Computed values

1. dehydrated a-SiO₂ (1.4 free OH nm⁻², strained and exposed Si), SnCl4 adsorbed, at a gas pressure of 10 Pa, in a 1.45 nm² simulation cell: transition-state theory on r2SCAN+rVV10 (remark: not checked against measurements; one patch of a glass that a learned potential made; the slab has a lower form) log10 of the equilibrium fractional coverage by the intact molecule at 250 °C, ignoring reactions -5.3